Within PBEsol, Hg2Zn2Se3Te (R3m, No. 160) is found to have a bulk elastic modulus of 53 GPa.

Ta3Nb3S4 (Amm2, No. 38) was studied in HSE06+D3(BJ) (remark: doubtful: it relaxed to a cell whose proportions differ from the given one's by over 8%), where its bulk elastic modulus equals 162 GPa.

Within PET-OMAD-S (machine-learned potential), Sr3SSe2 (Immm) is found to have a bulk elastic modulus of 49 GPa.

K2GeBr4 (C2/m) was studied in PBEsol, where its bulk elastic modulus equals 17 GPa.

Within PBEsol, Hf8AlPb3 (P422, No. 89) is found to have a bulk elastic modulus of 106 GPa.

FeCu2Ga4 (I4/mmm, No. 139) was studied in PBEsol, where its bulk elastic modulus equals 128 GPa.

KTlS5 (Cm, No. 8) was studied in LDA, where its bulk elastic modulus equals 20 GPa.

Within PBEsol, La2YGe (P4/mmm) is found to have a bulk elastic modulus of 53 GPa.

Ag2CdThTe4 (P2/m, No. 10) was studied in PBEsol, where its bulk elastic modulus equals 53 GPa.

Sb2O2Se (I4/mmm, No. 139) was studied in SevenNet-0 (machine-learned potential), where its bulk elastic modulus equals 78 GPa.

Within SOGGA11, SrOsRuO6 (P312, No. 149) is found to have a bulk elastic modulus of 82 GPa.

Within PBEsol, SrCaBiBr (R3m, No. 160) is found to have a bulk elastic modulus of 24 GPa.

Ni2CuZn5 (I4/mmm) was studied in PBEsol, where its bulk elastic modulus equals 145 GPa.

BaCa3O4 (P4/mmm) was studied in CAM-B3LYP+SOC, where its bulk elastic modulus equals 96 GPa.

Within rVV10, La2TeSeS (P2/m) is found to have a bulk elastic modulus of 29 GPa.

Cr6AlGe (Pm-3, No. 200) was studied in PBEsol, where its bulk elastic modulus equals 239 GPa.

Within HSE06, Nb4CN3 (Fmm2, No. 42) is found to have a bulk elastic modulus of 335 GPa.

BeNaAgSiSe4 (I-4) was studied in PET-OMat-S (machine-learned potential), where its bulk elastic modulus equals 44 GPa.

KLiGa2S4 (I-4, No. 82) was studied in PBEsol, where its bulk elastic modulus equals 33 GPa.

NiCu3 (Pmmm, No. 47) was studied in r2SCAN, where its bulk elastic modulus equals 179 GPa.

Sr2ZnAl6 (C2/m) was studied in PBEsol, where its bulk elastic modulus equals 55 GPa.

HfSn2S3Se3 (P3m1, No. 156) was studied in rVV10, where its bulk elastic modulus equals 36 GPa.

Within PBEsol, InGa5P3Bi3 (P3m1, No. 156) is found to have a bulk elastic modulus of 52 GPa.

Within r2SCAN, HfRu2TiO8 (Cmm2, No. 35) is found to have a bulk elastic modulus of 259 GPa.

CdHgZn6Te8 (P3m1, No. 156) was studied in PBEsol, where its bulk elastic modulus equals 47 GPa.

Within PET-OMat-S (machine-learned potential), Mo5Al (Cmmm, No. 65) is found to have a bulk elastic modulus of 219 GPa.

Sc4Sb3Se (Pm-3m) was studied in PBEsol, where its bulk elastic modulus equals 75 GPa.

Within PET-MAD-S 1.6 (machine-learned potential), CuGa2AsSeS (C2221, No. 20) is found to have a bulk elastic modulus of 67 GPa.

MgMoBr6 (R-3, No. 148) was studied in PBEsol, where its bulk elastic modulus equals 28 GPa.

BaTiMnAs2O (Pmmm, No. 47) was studied in PBEsol, where its bulk elastic modulus equals 76 GPa.

RbNa2AgO2 (Pnnm) was studied in PBEsol, where its bulk elastic modulus equals 34 GPa.

Within GAM, CaZn2In (P4/mmm, No. 123) is found to have a bulk elastic modulus of 38 GPa.